Simulation summary

According to DFT-PBEsol, Mg adatom at a close-packed Nb(110) step has a distance to the nearest Nb atom (at the step's foot) of 2.84 Å, a Bader charge (at the step's foot) of 0.99 e and a magnitude of its Hirshfeld spin moment (at the step's foot) of 0.00 μB. According to DFT-r2SCAN, an O atom (bonded to 3 In and 1 Zn; 2.53 Å from the defect) at interstitial H (charge -1; as a hydroxyl; nearest metals In at 2.2 Å, In at 2.5 Å, Zn at 2.5 Å, In at 2.9 Å and Zn at 3.2 Å) in amorphous oxide of In and Zn in the atomic ratio 2:1 (remark: such values missed their lab check; a learned potential made the glass; it may ionize in a larger cell; metals trap two of the electrons, and in HSE06 such forms are almost never as stable as charge +1) has a quadrupole coupling C_Q of ¹⁷O of -2.69 MHz and a field-gradient asymmetry η of 0.78.